Formula, Symmetry, Case, Functional, Remark, Result
tetragonal Cu3GeS4, I-42m, "neutral vacancy on the copper sublattice (VCu), Cu-rich regime", r2SCAN, -, formation energy 1.29 eV
rhombohedral SnAs3, R-3m, (10-14) facet, r2SCAN+rVV10, -, E_vac − EF 4.70 eV
Sc2BiTe, Pbcm, (100) surface, r2SCAN+rVV10, -, E_vac − EF 3.48 eV
Ti4GeN3, P63/mmc, -, r2SCAN, -, bulk modulus B 225 GPa
rhombohedral La2NiOsO6, R-3, -, r2SCAN, -, calculated direct gap Eg^dir 0.76 eV
Nb2Pd3Se8, Pbam, -, HSE06, -, calculated direct gap Eg^dir 0.99 eV; calculated SOC-corrected band gap 0.88 eV
tetragonal K4Na4W7MoO24, P4mm, -, r2SCAN+rVV10, -, shear modulus G 123 GPa; E 309 GPa
monoclinic MnHg8As7P8, Cm, -, r2SCAN+rVV10, the magnetic order is undecided, total magnetic moment per atom 0.20 μ_B/atom
BaZr(BO3)2, R-3c, -, r2SCAN, -, calculated direct gap Eg^dir 4.86 eV
Mn2VSbO6, P21/c, "neutral Mn vacancy, Mn-rich", r2SCAN+U, -, formation energy 3.33 eV
tetragonal Li2BaGeO4, I-42m, -, "the study of doping limits (r2SCAN, against HSE06's band edges)", -, n-type pinning energy below the CBM 1.61 eV
Hf14ZrReO32, P1, (10-1) surface, r2SCAN, -, specific surface energy 1.56 J/m2
orthorhombic Pd4CuSb, Cmmm, -, r2SCAN, -, calculated band gap 0.00 eV
orthorhombic MgV2O5, Cmcm, -, HSE06, -, calculated band gap 3.81 eV
tetragonal TmCoSi, P4/nmm, -, "r2SCAN, for its lowest face", -, surface energy γ 0.85 J/m2; work function Φ 3.02 eV
monoclinic Cu2GaTe3, Cc, (11-2) facet, r2SCAN+rVV10, -, specific surface energy 0.62 J/m2
monoclinic BaAlBO4, C2, -, r2SCAN, -, bulk modulus B 51 GPa
triclinic Nd8BiCr7O24, P-1, (20-3) facet, r2SCAN+U, -, specific surface energy 1.27 J/m2
orthorhombic ScHf2N2, Immm, -, r2SCAN, -, calculated band gap 0.00 eV
monoclinic Sc3SiTe2, C2/m, (131) facet, r2SCAN, -, NH3 adsorption energy ΔE_ads in the molecular state from r2SCAN -1.12 eV
cubic AlHf3N4, Pm-3m, -, r2SCAN+rVV10, -, bulk modulus B 261 GPa
rhombohedral BaSrBiSbO6, R3, -, r2SCAN+rVV10, no self-trapped carrier was found, stabilisation energy of the self-trapped hole relative to the delocalised hole 0.00 eV
tetragonal ScPd7As2, I4/mmm, -, r2SCAN, -, bulk modulus B 154 GPa
chalcopyrite ZnSnSb2, -, (102) facet, r2SCAN, -, specific surface energy 0.56 J/m2